DFT results

Within r²SCAN, substitutional Sc on the Si site neighboring substitutional B on the C site in 4H-SiC (P63mc, hexagonal) (in its lowest form at each charge) (remark: not checked against measurements) is found to have a relaxation volume in charge state 0 of 11.8 Å3, a rate of change of formation energy with (001) in-plane biaxial tensile strain at charge 0 of -299 meV/%, a strain derivative of the defect formation energy for uniaxial stress along [100] (tensile strain positive), charge state 0, minimum over defect orientations of -178 meV/% and a highest slope of formation energy vs. tensile strain among defect orientations, uniaxial stress along [100], charge 0 of -90 meV/%. Si on Hf's site near the interface of monoclinic HfO2(001) on amorphous SiO2 (5.8 Å into the monoclinic HfO2 from interface 1, at a site bonded to 7 O) was studied in HSE (remark: one site in one model), where its total spin moment in charge state -2 equals 0.00 μB, its minimum bond length at the Si atom (Si–O bond), charge state -2 equals 1.765 Å and its IAO charge on the silicon atom (q = -2) equals 0.78 e.